DFT results

transition-state theory on rev-vdW-DF2//r2SCAN+rVV10 predicts that triethylaluminium adsorbed on a full inhibitor layer of aniline (bound by aniline → C6H6N* + ½ H2; 2.0 per nm²) on bare (110) face of tungsten (10 Pa gas pressure, 1.48 nm² cell) (remark: not checked against measurements; the inhibitors move aside, over an unknown barrier; with estimated vibrations) has a lg θ$_{eq}$ for molecular adsorption at 250 °C, with no reactions considered of 0.0.
transition-state theory on r2SCAN+rVV10 predicts that TiCl4 adsorbed on a full inhibitor layer of acetic acid (bound by AcOH + NH2* → C2H3O2* + NH3; 4.3 per nm²) on amorphous Si$_3$N$_4$ with surface densities of 4.3 NH$_2$ and 4.3 NH per nm² (10 Pa gas pressure, 1.16 nm² cell) (remark: not checked against measurements; one patch of a glass that a learned potential made; the slab has a lower form; with estimated vibrations) has a lg θ$_{eq}$ for molecular adsorption at 250 °C, with no reactions considered of -2.7.